r2SCAN meta-GGA predicts that the (100) CuAs2O6 surface (space group C2/c) (terminated by O over O, As and O) has a calculated energy gap at the surface of 0.81 eV.
r2SCAN meta-GGA predicts that an Al_Y center in cubic yttrium oxide has a (2+/+) defect level above the top of the valence band of -0.03 eV, a (+/0) defect level above the top of the valence band of 0.23 eV and a (0/−) defect level above the top of the valence band of 4.52 eV.